Simulation summary

Task: estimate the HSE12s result for PdCo2PtIn2 (P3m1, #156) (remark: doubtful: the cells may differ in a second way, such as a distortion that only some of them made, so their differences needn't come from the stated change).
Answer: average DOS within approximately ±0.2 eV of the Fermi level 0.298 states/eV per atom, spin polarization near the Fermi level -4.45 % and largest local magnetic moment (spin contribution) 2.036 μB

Task: estimate the MACE-MPA-0 (machine-learned potential) result for Mn2V2Se3S3 (Pm).
Answer: lowest Γ-point phonon frequency excluding acoustic modes (imaginary reported as negative) 81.23 1/cm

Q: What does PBEsol give for PdIn2Br4Cl2 (I4/mmm, #139)?
A: The volume per atom is 26.5 Å^3/atom.

Task: estimate the N12 result for Cd2Hg4S3Se3 (Cm, #8).
Answer: volume per atom 27.3 Å^3/atom

Q: What does HSE06+D3(BJ) give for Zr3SSe5 (Cm)?
A: The calculated smallest direct gap is 1.263 eV.

Task: estimate the evGW@r²SCAN result for Li2TlNbO4 (I-42m, #121).
Answer: calculated smallest direct gap 5.122 eV

Task: estimate the ωB97X result for HfGeN2O (Cc, #9).
Answer: calculated energy band gap 9.25 eV

Q: What does SevenNet-l3i5 (machine-learned potential) give for URuB4 (Cmmm)?
A: The volume per atom is 10.1 Å^3/atom.

Task: estimate the PBEsol+D3(BJ) result for ordered Cs0.5Na0.5Br (P4/nmm, #129) (same cell size and shape as CsAgBr2).
Answer: calculated smallest direct gap 4.501 eV

Task: estimate the PET-OMat-S (machine-learned potential) result for Co2Rh3NiAl6 (Pm, #6).
Answer: VRH shear modulus G 73.35 GPa, modulus of elasticity (Hill average) 193.3 GPa, Poisson's ratio νH in the Hill approximation 0.317, vL (polycrystal) 6.237 km/s, transverse wave speed cT in a polycrystalline solid 3.225 km/s and θD from elastic constants 460.7 K

Task: estimate the BEEF-vdW result for AuSbSe (C2/m, #12) (under 2 GPa).
Answer: volume per atom 26.2 Å^3/atom

Q: What does r²SCAN+rVV10 give for ordered Mo0.75W0.25O3 (Cm, #8) (+1% (001) biaxial strain)?
A: The strain energy is 1.897 meV/atom and the average in-plane normal stress (+ tensile, − compressive) is 2.578 GPa.

Task: estimate the HSE06 result for Ag4CuAuNb2Te8 (I-4m2, #119) (under 1.5 GPa).
Answer: volume per atom 30.4 Å^3/atom

Q: What does r²SCAN+rVV10 give for Au2Ag3NiIn2 (Amm2, #38) (same cell size and shape as Au2Cu3NiIn2)?
A: The average DOS within approximately ±0.2 eV of the Fermi level is 0.315 states/eV per atom.

Q: What does HSE12 give for CaLaCo4As4 (P4/mmm) (remark: doubtful)?
A: The volume per atom is 18.6 Å^3/atom.

Q: What does HSE06 give for W3C (Pnma, #62)?
A: The calculated energy band gap is 0.00 eV.